First-principles data

With HISS + one-dimensional multiphonon theory with HSE06 coupling, we obtain for an indium–vacancy defect pair (InHf–VO) in monoclinic HfO2 (O site in a shell of 3 Hf, mean radius 2.08 Å, charge states +2 and +1 with net moments of 1 μB and 0 μB respectively) (remark: the host also self-traps holes; from an extrapolated curve; such values missed their lab check badly, and real capture can be far faster) a hole capture cross-section σp at room temperature via direct multiphonon emission, defect charge q = +1 before capture of 4.9e-18 cm².
With HSE06 + one-dimensional multiphonon theory, we obtain for an interstitial molybdenum atom (Mo_i) in wurtzite GaN (space group #186) (overall spin moment 0 μB when the defect charge is +4, 1 μB when it is +3, metastable arrangement when it is +3) (remark: the repulsion is overstated; such values missed their lab check badly, and real capture can be far faster) a hole capture cross-section σp at room temperature via direct multiphonon emission, defect charge q = +3 before capture of 1.7e-21 cm², a hole capture cross-section σp at 150 K via direct multiphonon emission, defect charge q = +3 before capture of 3.1e-23 cm², a hole capture cross-section σp at 450 K via direct multiphonon emission, defect charge q = +3 before capture of 1e-20 cm², a Cp (300 K, direct multiphonon capture, defect charge q = +3 before capture) of 1.7e-14 cm³/s and an Ea(σp) near 300 K, q = +3 before capture of 0.13 eV.